| Compound | Symmetry | Method | Result |
|---|---|---|---|
| Ni₃Ir | I4/mmm, tetragonal | DFT (r2SCAN) | μ_Ir 0.76 μ_B |
| Cs2AgU2S6 | C2/m | r2SCAN+rVV10 | μ_U 1.56 μ_B |
| Mn₄SbAs₃ | P6̄m2, hexagonal | DFT (r2SCAN) | μ_Sb -0.17 μ_B |
| Eu(OH)Cl | P6₃mc, hexagonal | DFT (r2SCAN) | μ_Eu 6.73 μ_B |
| Am₂(C₂O₄)₃·6H₂O | P1̄, triclinic | r2SCAN+rVV10 | μ_Am 5.51 μ_B |
| Li₅Cr₂O₈ | P1̄, triclinic | r2SCAN+U | μ_Cr 0.45 μ_B |
| FrLiCmO3 | Cmcm | DFT (r2SCAN) | site-projected magnetic moment of curium 5.80 μ_B |
| Y₆CmO₁₂ | R3̄, rhombohedral | DFT (r2SCAN) | site-projected magnetic moment of curium 4.57 μ_B |
| NaInPaBr6 | P-31c | r2SCAN+rVV10 | μ_Pa 0.97 μ_B |
| Fr₂PuO₂Cl₄ | C2/m, monoclinic | r2SCAN+rVV10 | μ_Pu 1.63 μ_B; μ_O -0.10 μ_B |
| LiTlNpI6 | P-31c | r2SCAN+U | μ_Np 3.19 μ_B; μ_I -0.05 μ_B |
| Ta₃NbFe₈ | R3m, rhombohedral | DFT (r2SCAN) | μ_Nb -0.10 μ_B |